Computed values

Task: estimate the SCAN result for platinum at the nickel position (site 2 of 5) in Co₂PdNi₅ (space group R3m) (x_Pt = 20%).
Answer: electronic DOS in a window of about ±0.4 eV centered on the Fermi energy 0.896 states/eV per atom, spin polarization around the Fermi energy -66.84 %, total magnetic moment per cell 7.439 Bohr magnetons and maximum spin magnetic moment on a single atom 1.970 Bohr magnetons

Task: estimate the DFT-PBEsol result for lead at the hafnium position (site 1 of 3) in Hf₅Zr₂N₇ (space group I4/mmm) (x_Pb = 10%).
Answer: electronic DOS in a window of about ±0.4 eV centered on the Fermi energy 0.308 states/eV per atom

Q: What does HSE06+D3(BJ) give for nitrogen at the sulfur position (site 2 of 7) in Hf₂Nb₂S₇Te (space group Cm) (substituted fraction x = 1/14)?
A: The electronic DOS in a window of about ±0.4 eV centered on the Fermi energy is 0.300 states/eV per atom.

Task: estimate the DFT-HSE06 result for PdGa₄Al (space group I4/mcm).
Answer: electronic DOS in a window of about ±0.4 eV centered on the Fermi energy 0.189 states/eV per atom

Q: What does HISS give for magnesium at the scandium position (11-fold site) in Sc₅Ga₂Si (space group Fmmm) (substituted fraction x = 1/20)?
A: The electronic DOS in a window of about ±0.4 eV centered on the Fermi energy is 0.569 states/eV per atom.

Q: What does HISS give for phosphorus at the carbon position (next to 2 Mo, 1 Ti and 3 Zr) in Zr₂TiMoC₄ (space group P1̄) (substituted fraction x = 1/16)?
A: The electronic DOS in a window of about ±0.4 eV centered on the Fermi energy is 0.178 states/eV per atom.

Task: estimate the DFT-PBEsol result for TaNbNi₆ (space group Cmmm).
Answer: electronic DOS in a window of about ±0.4 eV centered on the Fermi energy 0.478 states/eV per atom and formation energy referenced to the I4/mmm phases of TaNi₃ and NbNi₃ 0.061 meV atom⁻¹

Q: What does DFT-PBEsol give for ScHfAg (space group Pnma)?
A: The electronic DOS in a window of about ±0.4 eV centered on the Fermi energy is 1.009 states/eV per atom, the Hill-averaged shear modulus G_H is 35.37 GPa, the aggregate Young's modulus Y (VRH) is 94.48 GPa, the Voigt-Reuss-Hill Poisson ratio ν_VRH is 0.336, the longitudinal sound speed in the polycrystalline material is 3.961 km/s and the v_t (polycrystal) is 1.971 km/s.

Task: estimate the DFT-PBEsol result for a neutral lanthanum monovacancy in LaRuSn (space group C2/m) (36 atoms/cell).
Answer: electronic DOS in a window of about ±0.4 eV centered on the Fermi energy 0.644 states/eV per atom

Q: What does DFT-PBEsol give for cadmium at the magnesium position (site 1 of 4) in Mg₉In₂Al (space group P4/mmm) (substituted fraction x = 1/36)?
A: The electronic DOS in a window of about ±0.4 eV centered on the Fermi energy is 0.395 states/eV per atom.

Q: What does BEEF-vdW give for Y4Si3 (space group I-43d) (remark: doubtful: the average over energy may be far from the value at the Fermi level itself, and can even change the other way)?
A: The electronic DOS in a window of about ±0.4 eV centered on the Fermi energy is 0.442 states/eV per atom.

Task: estimate the r2SCAN+rVV10 result for iron at the ruthenium position (site 1 of 2) in Ba₄Ru₃O₁₀ (space group Cmce) (substituted fraction x = 1/6).
Answer: electronic DOS in a window of about ±0.4 eV centered on the Fermi energy 0.250 states/eV per atom, spin polarization around the Fermi energy -72.96 %, total magnetic moment per cell 9.999 Bohr magnetons and maximum spin magnetic moment on a single atom 1.375 Bohr magnetons

Task: estimate the SG4 result for MgY₃Pd₄ (space group P4/mmm).
Answer: electronic DOS in a window of about ±0.4 eV centered on the Fermi energy 0.527 states/eV per atom

Task: estimate the HISS result for gold at the platinum position in Pt₂Ag (space group I4/mmm) (substituted fraction x = 1/18).
Answer: electronic DOS in a window of about ±0.4 eV centered on the Fermi energy 0.572 states/eV per atom

Q: What does DFT-PBEsol give for Sb substituting for Bi in Sc4BiTe2Se (space group P2/m) (1 in 4)?
A: The electronic DOS in a window of about ±0.4 eV centered on the Fermi energy is 0.555 states/eV per atom.

Q: What does DFT-r2SCAN give for Ni₂AgCuIn₈ (space group P422)?
A: The electronic DOS in a window of about ±0.4 eV centered on the Fermi energy is 0.428 states/eV per atom.